{"compound": "Si(100)-(2×1), with one H on each dimer atom versus amorphous SiO2 with 4.1 OH per nm²", "system": "initial uptake of GeCl4 with no inhibitor, precursor at 10 Pa", "method": "transition-state theory on HSE06-D3(BJ)//r2SCAN+rVV10 (no better than guessing on published processes)", "remark": "r2SCAN+rVV10 missed its lab check on sticking probabilities; first steps on ideal surfaces, not a film's selectivity; one patch of a glass that a learned potential made; the reference surface relaxed to a lower form; the slab has a lower form; this approach missed its lab check on selectivity; uptake on SiO2 may be too high", "log₁₀[r_uptake(H-terminated Si)/r_uptake(SiO2)] at 400 °C": -4.0, "log₁₀[r_uptake(H-terminated Si)/r_uptake(SiO2)] at 500 °C": -3.2, "log₁₀[r_uptake(H-terminated Si)/r_uptake(SiO2)] at 600 °C": -2.6}